DFT results

Crystal, Space group, System, Theory, Result
HfPtNiIn, F-43m, -, LDA, N(E) within ~0.2 eV of E_F 0.644 states/eV per atom; Fermi velocity averaged over the Fermi surface 4.440 10⁵ m/s
Mo1 Nb1 W1, #12, -, HISS+SOC, N(E) within ~0.2 eV of E_F 0.362 states/eV per atom
P3 Tc2, #12, -, rVV10, N(E) within ~0.2 eV of E_F 0.298 states/eV per atom
Al1 Fe3 V2, -, "(101) film, t_film ≈ 11 Å, surface ∥ parent {310}_cubic", PBEsol, N(E) within ~0.2 eV of E_F 0.737 states/eV per atom; spin polarisation of the electronic states near the Fermi level -10.99 %; maximum atom-resolved spin moment 1.813 Bohr magnetons
Ge4 Pd2 Pt1 (11-20) surface, #166, thickness t = 9.8 Å, PBEsol, N(E) within ~0.2 eV of E_F 0.368 states/eV per atom
B1 La1 N1 Rh1 (001) surface, #129, thickness t = 22.4 Å, MS0, N(E) within ~0.2 eV of E_F 0.219 states/eV per atom
Ag1 Co1 La2, #11, -, r2SCAN, N(E) within ~0.2 eV of E_F 0.684 states/eV per atom
Ge1 Ir2 La1 Si1, #107, -, r2SCAN, N(E) within ~0.2 eV of E_F 0.326 states/eV per atom
Ca2 Ni1, #63, -, HSE06, N(E) within ~0.2 eV of E_F 0.507 states/eV per atom
Fe1 O1 Pd1 Te1, #129, -, HSE06, N(E) within ~0.2 eV of E_F 0.363 states/eV per atom; spin polarisation of the electronic states near the Fermi level -15.71 %; maximum atom-resolved spin moment 3.713 Bohr magnetons
Pd1 Ti1, -, "(010) film, approximately 11 Å thick, indexed in the ordered unit cell, with Ni on the outermost Pd sites", r2SCAN, N(E) within ~0.2 eV of E_F 1.162 states/eV per atom
Ag1 Au1 Mg2, #225, -, MS-PBEl, N(E) within ~0.2 eV of E_F 0.266 states/eV per atom; Fermi velocity averaged over the Fermi surface 12.84 10⁵ m/s
discandium carbide, #164, -, HSE06, N(E) within ~0.2 eV of E_F 0.550 states/eV per atom; Fermi velocity averaged over the Fermi surface 2.725 10⁵ m/s
Fe5 Si1 (10-10) surface, #164, thickness t = 10.2 Å, HSE06, N(E) within ~0.2 eV of E_F 0.301 states/eV per atom; spin polarisation of the electronic states near the Fermi level -15.36 %; maximum atom-resolved spin moment 3.053 Bohr magnetons
Cu1 Ge2 Mn1 Sr1 (100) surface, #119, thickness t = 8.4 Å, r2SCAN, N(E) within ~0.2 eV of E_F 0.334 states/eV per atom; spin polarisation of the electronic states near the Fermi level 50.29 %; maximum atom-resolved spin moment 3.932 Bohr magnetons
RhCoPt2, R-3m, -, HSEsol, N(E) within ~0.2 eV of E_F 0.590 states/eV per atom; maximum atom-resolved spin moment 2.288 Bohr magnetons